Computed values

N on O's site near the interface of SiO2 on the polar faces of Al0.25Ga0.75N (1.2 Å into the amorphous SiO2 from interface 2, the N face, (000-1), of Al0.25Ga0.75N against SiO2, at a site bonded to 2 Si) was studied in HSE06 (remark: one site in one model; a metastable level; this method missed its lab check), where its vertical level above valence band of Al0.25Ga0.75N (charge 0 to -1) equals 2.68 eV, its relaxation energy after the vertical transition (charge 0 to -1) equals 0.85 eV, its vertical level above valence band of Al0.25Ga0.75N (charge -1 to 0) equals 1.03 eV, its relaxation energy after the vertical transition (charge -1 to 0) equals 0.81 eV and its mass-weighted displacement ΔQ between the charge states (0/-1) equals 2.0 amu^½ Å. CH3CH(CH3)CH3 adsorbed on the Al-terminated Ni2Al3(10-11) surface was studied in optB88-vdW//rev-vdW-DF2 (remark: the same calculation in rev-vdW-DF2 missed its lab check), where its adsorption energy (negative if bound) equals -0.47 eV and its formation energy (against CH4(g) and H2(g)) equals 1.43 eV. the reaction Ni(CH2CHCH2)(Cp)* → Ni(cyclo[CCHCHCHCH])(CH2CHCH2)* + H* on Ni/Si-terminated NiSi(111) precovered with 2.6 N(CH3)2 per nm² (periodic surface cell of 1.16 square nanometres) was studied in harmonic transition-state theory on optB88-vdW//rev-vdW-DF2 (remark: the same calculation in rev-vdW-DF2 missed its lab check on clean surfaces' barriers; the layer rearranges into a higher form than its reference, and a lower one may exist; the barrier may be too high, as the path starts above the reactants' lowest state; may be too fast, as any rise to the separated fragments isn't counted), where its log10 of the forward rate constant in s⁻¹ (200 °C) equals 0.5, its log10 of the forward rate constant in s⁻¹ (300 °C) equals 2.6 and its log10 of the forward rate constant in s⁻¹ (400 °C) equals 4.0. Ti on Si's site next to interstitial H in 4H-SiC (P63mc) (on the quasi-cubic site of Si, net spin 0 μB at charge +1 and 1 μB at charge 0) was studied in HISS + one-dimensional multiphonon theory with HSE06 coupling (remark: one charge is never the lowest (negative U); one vibration describes it poorly; from an extrapolated curve; other routes probably dominate; such values missed their lab check badly, and real capture can be far faster), where its direct multiphonon capture cross-section at 300 K (electron capture at charge +1) equals 4.4e-17 cm². An In atom (bonded to 5 O; 3.72 Å from the defect) at an O vacancy with one H 2.6 Å away (charge -1; as H on metal; the missing O was bonded to 2 In and 1 Zn; the metals nearest to the vacant site are In at 1.5 Å, In at 1.9 Å, Zn at 3.3 Å, Zn at 3.4 Å and Zn at 3.5 Å) in low-density a-InGaZnO4 model with ρ = 5.53 g·cm⁻³ was studied in r2SCAN (remark: such values missed their lab check, which had only other elements; a learned potential made the glass; the structure isn't a minimum in HSE06; metals trap two of the electrons, and in HSE06 such forms are almost never as stable as charge +1), where its quadrupole coupling C_Q of ¹¹⁵In equals -185 MHz and its field-gradient asymmetry η equals 0.25. an individual H atom on the (110) surface of Nb was studied in RPBE (remark: the same calculation in r2SCAN+rVV10 missed its lab check on barriers), where its hopping diffusion barrier in the easiest direction equals 0.252 eV. Within r2SCAN+rVV10, barium and tungsten co-doped o-Hf0.5Zr0.5O2 (Pbcn), dopant contents 6.25% Ba and 6.25% W of cation sites (fully relaxed, single Hf14Zr14Ba2W2O64 SQS) is found to have an effective coordination number of W of 5.7, a mean bond length of W of 1.928 Å, an effective coordination number of O of 2.7 and a mean bond length of O of 2.078 Å. Within r2SCAN+rVV10 on rev-vdW-DF2 geometries, an ordered monolayer of the amine C10H6F17N (R-NH2 → RNH2*, R = 1H,1H,2H,2H-perfluorodecyl) on Pd(111) (clean surface) (3.81 molecules per square nanometre, with 1 in the computational cell) (remark: not checked against measurements; r2SCAN+rVV10's magnetism here may be an artefact) is found to have a reaction energy per molecule (from the uncoated surface and the gas, negative if favourable) of -2.00 eV and a work function of the uncoated surface of 5.35 eV. a regular Si-O bond near the HfSiO4/Si(001) interface (0.1 Å into the Si from interface 1, the upper (001) face of Si against HfSiO4, total charge 0, reaction: Si-O + H2 → Si-H + H-O) was studied in HISS (remark: one path at one site in one model; not checked against measurements), where its energy of the initial state relative to the neutral site alone and H2 in the gas equals 0.23 eV, its energy of the transition state relative to the neutral site alone and H2 in the gas equals 2.40 eV and its energy of the final state relative to the neutral site alone and H2 in the gas equals 1.23 eV. gaseous Y(NMe2)3 (name: tris(dimethylamido)yttrium) was studied in binary-encounter-Bethe (BEB) theory on G0W0 levels//ωB97X-D3(BJ) (remark: not checked against measurements), where its electron-impact ionization rate coefficient (Maxwellian electrons, kT = 2 eV) equals 1.8e-15 m³/s, its electron-impact ionization rate coefficient (Maxwellian electrons, kT = 3 eV) equals 1e-14 m³/s, its electron-impact ionization rate coefficient (Maxwellian electrons, kT = 5 eV) equals 5.4e-14 m³/s and its electron-impact ionization rate coefficient (Maxwellian electrons, kT = 10 eV) equals 2.4e-13 m³/s. Within PBEsol, Cu substituting for Co at the Σ3 (112)[1-10] symmetric tilt grain boundary in fluorite CoSi2 (0.96 solute atoms per nm²) (remark: not checked against measurements) is found to have a segregation energy from the same sort of site in bulk CoSi2 (negative if bound) (most stable site) of -0.22 eV. the gas-phase ligand exchange SiH2ICH2CH3 + Zn(C2H5)2 → SiH2(CH2CH3)2 + Zn(C2H5)I was studied in CCSD(T)//ωB97X-D3(BJ) (remark: not checked against measurements), where its reaction enthalpy at 298 K equals -92.4 kJ/mol.